Computed values

PBEsol on r2SCAN+rVV10 geometries run on free-standing ZrO2 slab (parent phase: cubic Fm-3m, orientation: (100), cation layers: 6), double-sided H2O adsorption, 2 per side per 26 Å² cell (remark: not checked against measurements) finished: polymorph energy of the bulk from which the slab was cut, measured from the monoclinic (P21/c) bulk = 143.3 meV per cation
LDA on r2SCAN+rVV10 geometries run on free-standing (001) slab of polar orthorhombic (Pca21) HfO2 with 2 cation layers, polarization along c, H2O adsorbed on both sides, 2 per side per 26 Å² surface cell (remark: not checked against measurements) finished: polymorph energy of the bulk from which the slab was cut, measured from the monoclinic (P21/c) bulk = 48.6 meV per cation